Computed values

* ZnAlSbSe (#160): MACE-MPA-0 (machine-learned potential) elastic constant C44 19.59 GPa, Poisson's ratio (Hill average) 0.302, longitudinal speed of sound in a polycrystal 4.173 km/s, transverse speed of sound in a polycrystal 2.221 km/s, elastic Debye temperature 246.2 K
* AuIn3P2Te2 (#115): r2SCAN meta-GGA elastic constant C44 29.06 GPa, Poisson's ratio (Hill average) 0.330, longitudinal speed of sound in a polycrystal 3.791 km/s, transverse speed of sound in a polycrystal 1.909 km/s, elastic Debye temperature 206.6 K
* intermetallic Fe7Co (#139): DFT (PBEsol) elastic constant C44 122.2 GPa, Poisson's ratio (Hill average) 0.290, longitudinal speed of sound in a polycrystal 6.300 km/s, transverse speed of sound in a polycrystal 3.425 km/s, elastic Debye temperature 512.5 K
* Li3PO4 (#121): PET-OMat-S (machine-learned potential) elastic constant C44 62.60 GPa, Poisson's ratio (Hill average) 0.254, longitudinal speed of sound in a polycrystal 7.332 km/s, transverse speed of sound in a polycrystal 4.208 km/s, elastic Debye temperature 648.5 K
* hafnium palladium silicide (HfPd9Si2) (#123): PET-MAD-S 1.6 (machine-learned potential) elastic constant C44 83.45 GPa, Poisson's ratio (Hill average) 0.327, longitudinal speed of sound in a polycrystal 4.830 km/s, transverse speed of sound in a polycrystal 2.447 km/s, elastic Debye temperature 333.1 K
* FeCu2Al4 (R-3m), R-3m order with 50% unlike pairs: PET-OMat-S (machine-learned potential) elastic constant C44 41.19 GPa, highest zone-centre vibration of the computed cell 361.7 cm⁻¹, energy relative to the R-3m order with 100% unlike pairs 60.14 meV/atom, Poisson's ratio (Hill average) 0.313, longitudinal speed of sound in a polycrystal 5.945 km/s, transverse speed of sound in a polycrystal 3.103 km/s
* beryllium mercury zinc sulfide (Be3HgZn3S7) (#160): PET-OMat-S (machine-learned potential) elastic constant C44 33.82 GPa, Poisson's ratio (Hill average) 0.284, longitudinal speed of sound in a polycrystal 5.379 km/s, transverse speed of sound in a polycrystal 2.956 km/s, elastic Debye temperature 371.1 K
* ordered In0.6Ga0.4As0.6Sb0.4 (#119): PET-MAD-S 1.6 (machine-learned potential) elastic constant C44 35.97 GPa, Poisson's ratio (Hill average) 0.279, Vickers hardness (empirical estimate) 4.092 GPa, longitudinal speed of sound in a polycrystal 3.999 km/s, transverse speed of sound in a polycrystal 2.213 km/s, elastic Debye temperature 240.1 K
* intermetallic Mn2Fe3Ni3 (#166): PET-OMat-S (machine-learned potential) elastic constant C44 99.37 GPa, Poisson's ratio (Hill average) 0.144, longitudinal speed of sound in a polycrystal 5.404 km/s, transverse speed of sound in a polycrystal 3.486 km/s, elastic Debye temperature 518.9 K
* magnesium copper lead selenide (MgCu2PbSe4) (#82): PET-OMAD-S (machine-learned potential) elastic constant C44 24.13 GPa, Poisson's ratio (Hill average) 0.368, longitudinal speed of sound in a polycrystal 3.616 km/s, transverse speed of sound in a polycrystal 1.651 km/s, elastic Debye temperature 191.3 K
* intermetallic NbCo4Ru5 (#123): PET-OMat-S (machine-learned potential) elastic constant C44 134.2 GPa, Poisson's ratio (Hill average) 0.305, longitudinal speed of sound in a polycrystal 5.882 km/s, transverse speed of sound in a polycrystal 3.112 km/s, elastic Debye temperature 440.9 K
* bismuth thallium fluoride (BiTlF6) (#148): PET-MAD-S 1.6 (machine-learned potential) elastic constant C44 23.30 GPa, Poisson's ratio (Hill average) 0.255, longitudinal speed of sound in a polycrystal 2.306 km/s, transverse speed of sound in a polycrystal 1.322 km/s, elastic Debye temperature 170.7 K